Calculated properties

LaCu2Ga8 (space group I4/mmm); r²SCAN; rms Fermi velocity: 8.45 10⁵ m/s; a-axis plasma energy ħω_p: 5.48 eV; b-axis plasma energy ħω_p: 5.48 eV; ωp (E ∥ c): 4.05 eV
PrOs4P12 (space group Im-3); r²SCAN; rms Fermi velocity: 2.40 10⁵ m/s
trigonal CsHo2Te3 (space group P-3m1, No. 164); r²SCAN; rms Fermi velocity: 6.15 10⁵ m/s; intermediate plasma frequency ωp normalized to the smallest ωp: 5.0
Zr5Te3I (space group Cm); r²SCAN; rms Fermi velocity: 3.64 10⁵ m/s; a-axis plasma energy ħω_p: 2.07 eV; b-axis plasma energy ħω_p: 2.67 eV; ωp (E ∥ c): 2.07 eV
cubic CHf4N3 (space group Pm-3m, No. 221); r²SCAN; rms Fermi velocity: 9.87 10⁵ m/s; a-axis plasma energy ħω_p: 7.53 eV; b-axis plasma energy ħω_p: 7.53 eV; ωp (E ∥ c): 7.53 eV
monoclinic F5Hg2Te (space group Cm, No. 8); a sum over the Fermi surface (r²SCAN on LDA's structure, without spin-orbit coupling); rms Fermi velocity: 8.48 10⁵ m/s; resistivity scaling figure of merit ρ0 × λ: 86.1 10⁻¹⁶ Ω m²; best-axis resistivity scaling figure of merit ρ0 × λ: 49.5 10⁻¹⁶ Ω m²; signed spin polarisation of the current (majority +, minority −): 0.00 %
BaRu4P12 (space group Im-3); r²SCAN; rms Fermi velocity: 2.99 10⁵ m/s
rhombohedral SbSeSn2 (space group R-3m, No. 166); r²SCAN; rms Fermi velocity: 7.59 10⁵ m/s; a-axis plasma energy ħω_p: 6.23 eV; b-axis plasma energy ħω_p: 6.23 eV; ωp (E ∥ c): 5.98 eV
MgWC2 (space group R-3m); r²SCAN; rms Fermi velocity: 6.15 10⁵ m/s; a-axis plasma energy ħω_p: 4.22 eV; b-axis plasma energy ħω_p: 4.22 eV; ωp (E ∥ c): 3.93 eV
rhombohedral ordered Hf0.75Zr0.25C (space group R-3m, No. 166); r²SCAN; rms Fermi velocity: 7.28 10⁵ m/s; a-axis plasma energy ħω_p: 3.59 eV; b-axis plasma energy ħω_p: 3.59 eV; ωp (E ∥ c): 3.64 eV
monoclinic AlCu5Si (space group Cm, No. 8); r²SCAN; rms Fermi velocity: 10.03 10⁵ m/s; a-axis plasma energy ħω_p: 6.48 eV; b-axis plasma energy ħω_p: 7.29 eV; ωp (E ∥ c): 7.23 eV
rhombohedral Te4Y3 (space group R-3m, No. 166); r²SCAN; rms Fermi velocity: 5.56 10⁵ m/s; a-axis plasma energy ħω_p: 3.03 eV; b-axis plasma energy ħω_p: 3.03 eV; ωp (E ∥ c): 0.79 eV
tetragonal N4Zr5 (space group I4/m, No. 87); r²SCAN; rms Fermi velocity: 3.89 10⁵ m/s; a-axis plasma energy ħω_p: 4.25 eV; b-axis plasma energy ħω_p: 4.25 eV; ωp (E ∥ c): 3.39 eV
orthorhombic LiSb2Th (space group Pbcm, No. 57); r²SCAN; rms Fermi velocity: 5.66 10⁵ m/s; a-axis plasma energy ħω_p: 0.94 eV; b-axis plasma energy ħω_p: 1.11 eV; ωp (E ∥ c): 5.20 eV; maximum-to-median ratio of the three plasma frequency components, calculated with r2SCAN: 4.7
cubic C4Hf3Sc (space group Pm-3m, No. 221); r²SCAN; rms Fermi velocity: 6.80 10⁵ m/s; a-axis plasma energy ħω_p: 5.04 eV; b-axis plasma energy ħω_p: 5.04 eV; ωp (E ∥ c): 5.04 eV
rhombohedral As3Te2 (space group R-3m, No. 166); r²SCAN; rms Fermi velocity: 7.47 10⁵ m/s; a-axis plasma energy ħω_p: 5.61 eV; b-axis plasma energy ħω_p: 5.61 eV; ωp (E ∥ c): 4.49 eV